Calculations on the reaction of BCl₃ with H₂O₂ to form BCl₂OOH and HCl in the gas phase with PBE0-D3(BJ)//ωB97X-D3(BJ) yield a 298 K reaction enthalpy of -44.2 kJ/mol.
With ωB97M-V//PBE0-D3(BJ), we obtain for the gas-phase reaction Ru(EtCp)Et(CO)2 + NH3 → Ru(EtCp)(NH2)(CO)2 + C2H6 (remark: not checked against measurements) a ΔH_298K for the reaction of 17.3 kJ/mol, a reaction Gibbs energy, ΔrG, at T = 298 K and p = 1 bar of 14 kJ/mol, a reaction Gibbs energy, ΔrG, at T = 500 K and p = 1 bar of 10 kJ/mol and a reaction Gibbs energy, ΔrG, at T = 700 K and p = 1 bar of 7 kJ/mol.
With RPBE//PBE0-D3(BJ), we obtain for the gas-phase reaction Al(CH3)ClI → AlCl + CH3I (remark: not checked against measurements) a ΔH_298K of reaction of 229.2 kJ/mol.
With PBE0-D3(BJ)//ωB97X-D3(BJ), we obtain for the gas-phase ligand exchange WOF4 + AlCl3 → WOClF3 + AlCl2F (remark: not checked against measurements) a 298 K reaction enthalpy of 1.6 kJ/mol.